Simulation summary

Task: estimate the HISS result for an As dopant on a Hf site in monoclinic hafnium oxide [P2_1/c] (net spin 1 μB at charge -4 and 0 μB at charge -5) (remark: it has rearranged away from the named sites; one charge is never the lowest (negative U); an unsure charge correction; the host also self-traps holes; such values missed their lab check).
Answer: vertical emission energy for radiative hole capture at charge state -5 4.35 eV and vertical photoionisation energy for hole release from charge state -4 6.20 eV